formula	symmetry	system	method	remark	result
monoclinic hafnia	P2₁/c, #14	Ni substitutional on Hf, charge 0, spin 1, about C1 symmetry, nucleus: O with 3 Hf at 2.03 to 2.16 Å, 4.5 Å from the atom with the most spin	HSE06	the ground state is unsure	isotropic ¹⁷O hyperfine coupling a -2.81 MHz; axial ¹⁷O hyperfine coupling b (A∥ = a + 2b) -2.85 MHz; quadrupole coupling eQVzz/h of ¹⁷O -1.04 MHz; field-gradient asymmetry η 0.69; net spin on the atom (in its Voronoi cell) 0.030 electrons; net s spin on the atom (in its PAW sphere) 0.001 electrons
the second transition state in the aqueous cleavage of the Si-O bond of SiF3-OB(OH)2 (a cluster model of borosilicate glass) by OH⁻	-	3 further explicit waters, etchant at 1 mol/L, associative path; at this point: Si-O forms	B3LYP-D4/C-PCM	-	Si-O distance (bond to the leaving group) 1.685 Å; magnitude of the imaginary frequency 57 cm-1; Si-O distance (forming bond) 2.996 Å; angle between the forming bond and the bond to the leaving group 74 degrees
one Ru atom on freestanding graphene with a single C vacancy surrounded by 3 substitutional N atoms in place of its rim atoms	-	-	rev-vdW-DF2 on r2SCAN+rVV10 geometries	the same calculation in r2SCAN+rVV10 missed its lab check	binding energy (at its deepest site, against the free atom, positive if bound) 5.27 eV; energy relative to the free atom (at the transition state for passing through) -2.30 eV; energy relative to an adatom on the pristine sheet (at its deepest site) -3.45 eV; energy relative to an adatom on the pristine sheet (at the transition state for passing through) -0.48 eV
dissociation of adsorbed CH₂OH into adsorbed CHOH and H on Rh(111)	-	-	rev-vdW-DF2	-	C-H distance in the transition state (breaking bond) 1.53 Å; magnitude of the transition state's imaginary frequency (rigid slab) 771 cm-1; net Bader charge on the adsorbate in the transition state -0.14 e; zero-point correction to the forward barrier -0.15 eV